Calculated properties

Calculations on the beta-BiF3(001) surface (terminated by 2 F, with F beneath, from the bulk band edges) with HSE06 yield an electron affinity of 2.03 eV. Calculations on the (10-14) face of gaspéite (NiCO3) (O-terminated, with NiCO beneath, from the bulk band edges) with r2SCAN+U yield an electron affinity of 3.39 eV. With HSE06, we obtain for the (11-1) surface of Ba3Ca2Si2N6 (space group C2/c) (ending in half a plane of Ca over N, from the bulk band edges) an electron affinity of -0.40 eV. Calculations on the Ag2SiO3(011) surface (space group #19) (terminated by half a layer of Ag, with Ag beneath, from the bulk band edges) with r²SCAN yield an electron affinity of 4.42 eV. Calculations on the LaF3(10-10) surface (space group #185) (F-terminated, with LaF, F and LaF3 beneath, from the bulk band edges) with r²SCAN yield an electron affinity of 1.11 eV. With r²SCAN, we obtain for the NbGd3O7(-112) surface (space group #2) (O-terminated, with O and O beneath, from the bulk band edges) an electron affinity of 3.13 eV. Calculations on the CoCu2Sr2O2Se2(101) surface (space group #139) (terminated by half a layer of Sr, with O beneath, from the bulk band edges) with r²SCAN yield an electron affinity of 1.28 eV. Calculations on the (10-1) surface of Sr3Ga3N5 (space group P-1) (ending in Sr over Ga, from the bulk band edges) with r²SCAN yield an electron affinity of 0.82 eV. Calculations on the T2-Al2MgC2(10-11) surface (space group #164) (Al-terminated, with C beneath, from the bulk band edges) with HSE06 yield an electron affinity of 1.37 eV. Calculations on the MoDyO4Cl(110) surface (space group #12) (Cl-terminated, with O beneath, from the bulk band edges) with HSE06 (remark: 4f levels left out) yield an electron affinity of 5.44 eV. Calculations on the Mg2B24C(110) surface (space group #118) (B-terminated, with Mg beneath, from the bulk band edges) with HSE06 yield an electron affinity of 1.47 eV. Calculations on the (211) surface of Y3Au3Sb4 (space group I-43d) (ending in Au over Sb, from the bulk band edges) with r²SCAN yield an electron affinity of 4.39 eV.